First-principles data

compound; symmetry; case; method; remark; result
cubic Si; Fd3̄m; V_Si at a 90° Shockley partial, Burgers vector 1/6⟨112⟩, line along ⟨110⟩, glide plane (111), core structure: glide set, with the single-period reconstruction, one defect per 15.4 Å of line; DFT (r2SCAN); this method missed its lab check; "binding energy to the dislocation (positive if they attract, Fermi level 0.08 eV above the valence band) 2.59 eV; binding energy to the dislocation (positive if they attract, Fermi level 0.59 eV above the valence band) 2.56 eV"
cubic Mo; Im3̄m; Ag_Mo at a ⟨100⟩-type edge dislocation, b = ⟨100⟩, ξ ∥ ⟨011⟩, (011) glide plane, defect repeated periodically every 8.9 Å along the line; r2SCAN on PBEsol geometries; this method missed its lab check in other metals; binding energy to the dislocation (positive if they attract) 1.37 eV
cubic W; Im3̄m; Si_W at the 1/2⟨111⟩ screw dislocation, b = 1/2⟨111⟩, ξ ∥ ⟨111⟩, defect repeated periodically every 8.2 Å along the line; RPBE on PBEsol geometries; the same calculation in r2SCAN missed its lab check; binding energy to the dislocation (positive if they attract) 0.81 eV
cubic GaAs (gallium arsenide); F4̄3m; Mn_Ga at the As core of the 30° Shockley partial dislocation, Burgers vector 1/6⟨112⟩, line along ⟨110⟩, glide plane (111), core structure: glide set, with its core atoms paired along the line, one defect per 16.0 Å of line; DFT (r2SCAN); this method missed its lab check in Si; binding energy to the dislocation (positive if they attract, charge 0) 0.65 eV
hexagonal SiC; P6₃mc; Ni_Si at the C-core 90° Shockley partial in the basal plane, 4H polytype, Burgers vector 1/3⟨1-100⟩, line along ⟨11-20⟩, glide plane (0001), core structure: glide set, with the double-period reconstruction, one defect per 12.3 Å of line; DFT (r2SCAN); this method missed its lab check in Si; "binding energy to the dislocation (positive if they attract, Fermi level 0.48 eV above the valence band) 1.41 eV; binding energy to the dislocation (positive if they attract, Fermi level 2.4 eV above the valence band) 1.03 eV"
cubic Ir; Fm3̄m; Nb solute substituting for Ir at the edge dislocation with Burgers vector 1/2⟨110⟩, slip vector 1/2⟨110⟩ on (111), line sense along ⟨112⟩, one defect per 9.4 Å of dislocation length; r2SCAN on PBEsol geometries; this method missed its lab check in other metals; binding energy to the dislocation (positive if they attract) 0.73 eV
hexagonal Ru; P6₃/mmc; Os substituting for Ru at an ⟨a⟩-type edge dislocation on the prismatic plane, 1/3⟨11-20⟩(11̄00) slip system, line direction ξ = [0001], 1 defect per 8.5 Å of line length; DFT (PBEsol); the same calculation in r2SCAN missed its lab check in other metals; binding energy to the dislocation (positive if they attract) 0.05 eV
cubic C; Fd3̄m; substitutional As on the C site at the Lomer dislocation core, Burgers vector 1/2⟨110⟩, line along ⟨110⟩, glide plane (001), core structure: 5/7 ring, one defect per 10.1 Å of line; HSE06 on r2SCAN geometries; "the same calculation in r2SCAN missed its lab check in Si; the crystal between the cell's cores is strongly sheared"; "binding energy to the dislocation (positive if they attract, Fermi level 0.03 eV above the valence band) 4.99 eV; binding energy to the dislocation (positive if they attract, Fermi level 4.49 eV above the valence band) 7.36 eV"